Task: estimate the SevenNet-0 (machine-learned potential) result for Hf4ZnGaN2 (space group P-6m2) (remark: without LO-TO splitting).
Answer: highest optical phonon frequency at Γ 461 cm^-1